{"formula": "Zr2Ti3C5", "sg": "R-3m", "case": "neutral O interstitial, 40-atom cell", "xc": "r²SCAN+D3(BJ)-ATM", "density of states within about 0.4 eV of the Fermi level [states/eV per atom]": 0.152}
{"formula": "hexagonal Y3Au2Ag3(10-10) surface", "sg": "No. 189", "case": "12.8 Å slab", "xc": "TM", "work function [eV]": 3.55}
{"formula": "rhombohedral Zr3C(11-20) surface", "sg": "No. 166", "case": "8.1 Å slab", "xc": "DFT-HSE06", "remark": "doubtful: it includes the strain energy of another functional's geometry", "surface energy [J/m²]": 2.15}
{"formula": "triclinic Ag3Hg2In3Te6Se2", "sg": "No. 1", "xc": "DFT-HSE06", "volume [Å³ per atom]": 32.9}